DFT results

- Ag₃BiCu₃O₈ (R-3m): r²SCAN theoretical E_g 0.00 eV
- (11-23) Ta₃BeB₅ surface (R32): r²SCAN surface formation energy 2.25 J/m^2
- ZnTi₂O₂(AsO₄)₂ (P2₁/c): HSE theoretical minimum direct band gap 4.95 eV
- NaNb₁₂C₉S₆ (P-31m): r²SCAN enthalpy of formation -0.91 eV atom⁻¹